Computed values

- Ge on Hf's site near the interface of monoclinic HfO2(001) on amorphous SiO2, 0.5 Å into the monoclinic HfO2 from interface 2, at a site bonded to 7 O: hybrid DFT (HSE06) (remark: one site in one model; a metastable level; includes a wider rearrangement of the stack; this method missed its lab check) Fermi level above the monoclinic HfO2 VBM at which charge states +1 and 0 have equal formation energy 0.64 eV, (+1/0) charge transition level below the CBM of monoclinic HfO2 5.05 eV, thermodynamic charge-state transition energy (+1/0) measured from the valence band top of amorphous SiO2 1.25 eV, conduction band minimum of amorphous SiO2 minus the (+1/0) charge transition level 6.22 eV